Computed values

tetragonal SrRhAuGa$_{2}$ (#129) by r2SCAN -> electronic density of states near the Fermi level (within about 0.2 eV) 0.427 states/eV per atom
NbNiAs, (100)-cut slab, ~9 Å thick by LDA -> electron work function 4.8 eV
(110) orthorhombic Ba$_{2}$Pt$_{3}$ surface (#64), 9.7-Å-thick slab by AM05 -> electronic density of states near the Fermi level (within about 0.2 eV) 0.399 states/eV per atom
(100) tetragonal AgCuTeO surface (#129), 7.5-Å-thick slab by LDA (remark: doubtful) -> electronic density of states near the Fermi level (within about 0.2 eV) 0.600 states/eV per atom
hexagonal manganese dibromide (MnBr$_{2}$) (#186), nanosheet, thickness 1 layer by EV93 -> largest single-site spin moment (m$_{max}$) 4.466 Bohr magnetons
tetragonal Pt$_{3}$Al (#127), Be$_{Pt}$ (site 3 of 3), 1/24 substitution by r2SCAN -> lattice constant a 5.435 Å, c-axis length 7.899 Å, avg. dopant–NN distance (12 neighbors) 2.670 Å, relative change in mean atomic volume -1.130 %
C14 Laves phase TaCo$_{2}$, Mn$_{Ta}$, 1/12 substitution by SevenNet-l3i5 (machine-learned potential) -> substitution energy E$_{sub}$ 0.7 eV
monoclinic ZrSn$_{3}$S$_{7}$Se (#6) by LDA -> lowest q = 0 optical phonon frequency ν$_{opt}$ (minus sign if imaginary) 37.89 cm^-1